In2Y6Ga3Si in I4mm, no. 107 / r2SCAN+SOC / average volume per atom 23.7 A^3/atom
BaCuZnAl in R3m, no. 160 / HSE03 (remark: without LO-TO splitting) / maximum zone-center phonon frequency (no LO-TO splitting) 289 cm^-1
MgAlSiN3 in P21, no. 4 / MS-B86bl / calculated minimum direct energy gap 4.651 eV
Mg3MoP4 in Pmn21, no. 31, -0.5% uniaxial strain along [100] / GGA-PBEsol / strain energy 0.060 meV atom⁻¹ / uniaxial stress σ (positive in tension) -0.162 GPa
LiPtGa in P63/mmc, on the lattice of ZrPtGa / MS0 / N(E) within ~0.2 eV of EF 0.335 states/eV per atom
In3Al2NAs4 in R3m, no. 160, on the lattice of In3Al2NP4 / r²SCAN / N(E) within ~0.2 eV of EF 0.041 states/eV per atom
Y3InN in Pm-3m, no. 221, +1.5% biaxial strain in the (001) plane / r²SCAN / electron-phonon resistivity at 300 K 26.8 μΩ-cm
Na2CuGaF6 in C2/m, no. 12 / r2SCAN+D4 / static dielectric constant ε0 5.1
Li2H6PtO6 in P-3, no. 147, -2.25% biaxial strain in the (0001) plane / HSE06+D3 / average volume per atom 7.0 A^3/atom
Hf2ZrVN2 in Pm, no. 6 / rMS-RPBEl (remark: doubtful: it includes the strain energy of another functional's geometry) / formation energy from the elements -1.03 eV/atom
VCl3 (vanadium(III) chloride) in R-3c, no. 167 / SCAN / net magnetization 0.50 μB per atom
Mo4TeSSe6 in Cm, no. 8 / MACE-MPA-0+D3(BJ) (machine-learned potential) / bulk modulus B0 53 GPa